First-principles data

formula	symmetry	case	functional	remark	result	measured
trigonal HfTiS2Se2	P-3m1, No. 164	biaxially strained by -1% in the (0001) plane	r²SCAN+D3(BJ)	-	density of states within about 0.2 eV of the Fermi level 0.204 states/eV per atom; energy relative to the unstrained cell 2.380 meV/atom; mean in-plane stress, positive in tension -1.626 GPa	-
monoclinic Au7In2Ga2	C2/m, No. 12	biaxially strained by -1% in the (001) plane	hybrid DFT (HSE06)	-	volume 19.9 Å³ per atom	-
orthorhombic Ta4IrCu3	Pmmm, No. 47	+0.75% [010] uniaxial strain	SevenNet-0 (machine-learned potential)	-	volume 15.3 Å³ per atom	-
monoclinic Al3GaO4	C2, No. 5	biaxially strained by -2% in the (001) plane	hybrid DFT (HSE06)	-	onset of strong absorption (10 per μm) 3.557 eV; reflectance at 589 nm 11.23 %; refractive index at 589 nm 2.008; extinction coefficient at 589 nm 0.000; refractive index at 193 nm 1.806; extinction coefficient at 193 nm 0.706	-
hexagonal TiCr6Ge6	P6/mmm, No. 191	-	SOGGA	-	density of states within about 0.4 eV of the Fermi level 0.886 states/eV per atom	-
trigonal Al6Se5S	P3m1, No. 156	biaxially strained by +3% in the (0001) plane	MACE-MPA-0+D3(BJ) (machine-learned potential)	-	energy relative to the unstrained cell 13.28 meV/atom; mean in-plane stress, positive in tension 2.607 GPa	-
orthorhombic CrV2CN2	Fmmm, No. 69	biaxially strained by -1% in the (001) plane	MACE-MPA-0 (machine-learned potential)	-	energy relative to the unstrained cell 3.679 meV/atom; mean in-plane stress, positive in tension -7.053 GPa	-
scheelite-type barium molybdate	-	biaxially strained by +1.5% in the (001) plane	TASK	-	calculated band gap 5.03 eV	unstrained BaMoO4 (scheelite, I41/a): optical gap = 4.47 eV (powder, ball-milled 30 min at 850 rpm, crystallite size 27 nm, UV-Vis absorption)
β-Ga2Se3	Cc	-	DFT-PBEsol	-	mean electron effective mass 0.13 electron masses	-
monoclinic ruthenium tetroxide (RuO4)	C2/c, No. 15	at 1 GPa	DSH	-	calculated smallest direct gap 5.415 eV	-
orthorhombic Pb3ZrTiRuO9	Amm2, No. 38	+2.4% (100) biaxial strain, out-of-plane dimension fixed	hybrid DFT (HSE06)	-	net magnetic moment 0.13 μB per atom	-
hexagonal Al2LiAgO4	P-6m2, No. 187	-	SevenNet-l3i5 (machine-learned potential)	-	lowest optical phonon at the zone centre (negative if imaginary) -188.5 cm⁻¹	-
tetragonal La2Zn5Al3	P-4m2, No. 115	-	PET-OMat-S (machine-learned potential)	-	bulk modulus 69 GPa	-
trigonal InAlAs2	P3m1, No. 156	-3% (11-20) biaxial strain, out-of-plane dimension fixed	DFT (r2SCAN)	-	lowest optical phonon at the zone centre (negative if imaginary) 48.63 cm⁻¹	-
monoclinic CoNiAuAgSn4	Cm, No. 8	-	DFT-PBEsol	-	formation energy -0.16 eV per atom	-
body-centered cubic tantalum	-	+1% (111) biaxial strain, out-of-plane dimension fixed	PET-MAD-S 1.6 (machine-learned potential)	-	energy relative to the unstrained cell 3.492 meV/atom; mean in-plane stress, positive in tension 3.006 GPa	-
tetragonal PtCuAsO	P4/nmm, No. 129	-	PET-OMAD-S (machine-learned potential)	-	shear modulus (Hill average) 21.71 GPa; Young's modulus (Hill average) 60.20 GPa; elastic constant C11 170.1 GPa; elastic constant C12 107.3 GPa; elastic constant C13 61.20 GPa; elastic constant C33 83.23 GPa	-
tetragonal Sn5SSe3Te	I4mm, No. 107	at 0.5 GPa	DFT-PBEsol	doubtful: the gap is so narrow that the bands may be crossed or inverted	calculated smallest direct gap 0.183 eV	-
orthorhombic Ta3Cu5	Cmmm, No. 65	-	PET-OMat-S (machine-learned potential)	doubtful: it relaxed to a cell whose proportions differ from the given one's by over 8%	lowest optical phonon at the zone centre (negative if imaginary) 26.84 cm⁻¹	-
orthorhombic PbHgTe2	Amm2, No. 38	at 4 GPa	DFT (LDA)	-	density of states within about 0.2 eV of the Fermi level 0.448 states/eV per atom; mean Fermi velocity 4.746 10⁵ m/s	-
triclinic Ba4SnGe3O12	P1, No. 1	biaxially strained by +2% in the (001) plane	hybrid DFT (HSE06)	-	longest distance from Ge to its first shell of neighbours 1.819 Å; strain normal to the (001) plane -1.529 %	-
trigonal In2AlN3	P3m1, No. 156	-	HSE06@PBE	-	calculated smallest direct gap 1.319 eV	-
tetragonal Mn6ZnSnN2	P4/mmm, No. 123	-	DFT (r2SCAN)	-	density of states within about 0.2 eV of the Fermi level 0.480 states/eV per atom; spin polarisation near the Fermi level -47.10 %; largest spin moment on one atom 3.504 μB	-
rhombohedral SrPtI6	R-3m, No. 166	-	optB88-vdW	doubtful: the gap is so narrow that the bands may be inverted	hole mass (harmonic mean over directions) 1.476 m_e	-
TiNi7	P-6m2	-	hybrid DFT (HSE06)	-	spin polarisation near the Fermi level -34.71 %; largest spin moment on one atom 1.013 μB	-
rhombohedral In4GaP4Bi	R3m, No. 160	-	DFT (LDA)	-	density of states within about 0.2 eV of the Fermi level 0.120 states/eV per atom	-
monoclinic Ni3AuSn2Sb	Cm, No. 8	-	DFT (r2SCAN)	-	shortest distance from Au to its first shell of neighbours 2.632 Å; longest distance from Au to its first shell of neighbours 2.833 Å	-
orthorhombic BST50 (BaSrTi2O6)	Pmm2, No. 25	-	HSE12	-	calculated band gap 4.14 eV	Ba0.5Sr0.5TiO3 (alloy, Pm-3m): optical gap = 3.2 eV (film, spin-coated at 8000 rpm on Si(100), annealed 850 C, reflectance Tauc plot)
CuMn2Se4	C2/m	-	hybrid DFT (HSE06)	-	calculated band gap 0.00 eV	-
cubic KBaHgBi	F-43m, No. 216	-	TPSS	-	mean electron effective mass 0.18 electron masses	-
trigonal Cd8S5Se2Te	P3m1, No. 156	-	Stillinger-Weber (force field)	without LO-TO splitting	highest zone-center phonon frequency 370 cm⁻¹	-
trigonal SrPbTeO6	P312, No. 149	-	MACE-MPA-0 (machine-learned potential)	without LO-TO splitting	highest zone-center phonon frequency 629 cm⁻¹	-